DFT results

crystal  symmetry  system  method  result
Sr₁₃Al₆Si₈O  C2/m, no. 12  (001) surface, Si termination above Sr  r²SCAN  vacuum work function 3.5 eV
CuScSb₂S₅  Cmc2₁, no. 36  magnesium at the copper position  HSE  (+1/−1) level relative to the valence band maximum 1.40 eV; (+1/−1) level's depth below the conduction band minimum 0.17 eV